Simulation summary

Task: estimate the HSE06 on r²SCAN geometries result for an O atom (bonded to 1 Ga and 2 Zn; 2.79 Å from the defect) at interstitial H (charge -1; as H on metal; nearest metals Ga at 1.6 Å, Zn at 2.4 Å, Ga at 3.3 Å, Zn at 3.4 Å and Zn at 3.5 Å) in amorphous InGaZnO₄ with a low mass density of 4.75 g cm⁻³ (remark: such values missed their lab check; a learned potential made the glass; usually not the lowest form at this charge).
Answer: quadrupole coupling C_Q of ¹⁷O 4.23 MHz